PW6B95-D3(BJ)//ωB97X-D3(BJ) run on encounter complex for gas-phase conversion of TaF5 and In(CH3)3 into Ta(CH3)F4 and In(CH3)2F by ligand exchange, spin singlet (remark: not checked against measurements) finished: relative enthalpy at 298 K (vs. separated reactants) = -14.9 kJ mol⁻¹
DD-r2SCAN run on α-quartz SiO2, Ga_{Si}-As_{Si}, ground-state configuration in each charge state (remark: not checked against measurements) finished: P_min (q = 0), lowest principal value of the elastic dipole tensor P_ij (P > 0 for expansion) = -1.4 eV, second-largest principal component of the elastic dipole tensor for charge state 0 (positive if the defect expands the lattice) = 1.2 eV, maximum eigenvalue of the elastic dipole tensor P_ij for q = 0 (positive = expansive) = 3.8 eV
RPBE run on a single W adatom on Ta(110) with Ir in a quarter of its top layer (remark: the same calculation in r2SCAN+rVV10 missed its lab check on metal adatoms; the added element's arrangement is assumed) finished: adsorption energy relative to the free atom (negative = bound) = -6.124 eV
rev-vdW-DF2 run on breakup of surface-bound HCOOH into adsorbed HCO and OH fragments on the (111) face of rhodium already carrying 3.0 CH2CHCH2 per square nanometer, simulation cell of 1.01 nm² in the surface plane (remark: this method missed its lab check on clean surfaces' barriers) finished: E_a from the adsorbed reactant = 0.33 eV